When a single Cu adatom on bare wurtzite ZnO(10-10) is calculated with transition-state theory on r2SCAN+rVV10 (remark: this method missed its lab check on barriers), the hopping rate per path in the second easiest direction at 25 °C is 4.6e-05 s⁻¹, the hopping rate per path in the second easiest direction at 100 °C is 0.12 s⁻¹, the hopping rate per path in the second easiest direction at 250 °C is 940 s⁻¹ and the hopping rate per path in the second easiest direction at 400 °C is 140000 s⁻¹.
We ran ωB97M-V/SMD//B3LYP-D4 on the third transition state in the aqueous cleavage of the Mo-O bond of MoO2(OH)-OMoO2OH (a cluster model of MoO3) by H2O2 (keeping its O-O bond) (3 further explicit waters, etchant at 1 mol/L, a path on which the metal first binds the new group; at this point: Mo-O breaks) and found that its bond order (Wiberg) of the Mo–O linkage to the departing fragment is 0.05, its IAO charge on the central Mo atom is 1.92 e and its IAO partial charge of the leaving oxygen atom is -0.74 e.
We ran B2GP-PLYP-D3(BJ)//ωB97X-D3(BJ) on dissociative electron capture by gaseous ZrF₄(C₂H₄) to give ZrF₃(C₂H₄) + F⁻ (remark: not checked against measurements) and found that its 0 K thermochemical threshold energy is 2.67 eV.
We ran PBE0-D3(BJ)//ωB97X-D3(BJ) on the gas-phase dissociative electron attachment e⁻ + SiMe2(NiPr2) → SiMe(NiPr2) + CH3⁻ (remark: not checked against measurements) and found that its 0 K thermochemical threshold energy is 2.24 eV.